PBEsol gives 2H-Au ([11-20] axis strained by +1%, remaining dimensions unchanged) a D(E) averaged from about 0.2 eV below to about 0.2 eV above EF of 0.300 states/eV per atom and a mean Fermi speed of 12.83 10⁵ m/s.

AM05 predicts that V2Al (Cmcm) (+3% biaxial strain in the (010) plane) has a D(E) averaged from about 0.2 eV below to about 0.2 eV above EF of 1.046 states/eV per atom.

LAK predicts that Sc2IrGa (Fm-3m) has a D(E) averaged from about 0.2 eV below to about 0.2 eV above EF of 0.410 states/eV per atom and a mean Fermi speed of 5.162 10⁵ m/s.

PBEsol predicts that MoAlSb (I4mm) has a D(E) averaged from about 0.2 eV below to about 0.2 eV above EF of 0.122 states/eV per atom, a Hill-averaged shear modulus GH of 123.8 GPa, a polycrystalline Young's modulus (Hill) of 293.7 GPa, a C11 of 283.1 GPa, a C12 of 95.88 GPa and a C13 of 83.86 GPa.

PBEsol gives TaWNiCu (Pmmm) a D(E) averaged from about 0.2 eV below to about 0.2 eV above EF of 0.759 states/eV per atom, a mean Fermi speed of 3.874 10⁵ m/s, a Hill-averaged shear modulus GH of 84.66 GPa, a polycrystalline Young's modulus (Hill) of 227.0 GPa, a Hill-averaged Poisson ratio of 0.341 and a polycrystalline longitudinal sound velocity of 4.868 km/s.

LDA predicts that Rh3CuAl4 (P4/mmm) has a D(E) averaged from about 0.2 eV below to about 0.2 eV above EF of 0.231 states/eV per atom.

HSE06 gives ScAuSn (P63mc) a D(E) averaged from about 0.2 eV below to about 0.2 eV above EF of 0.150 states/eV per atom.

r2SCAN+D3(BJ)-ATM predicts that Ti6In2N (P-3m1) has a D(E) averaged from about 0.2 eV below to about 0.2 eV above EF of 1.065 states/eV per atom.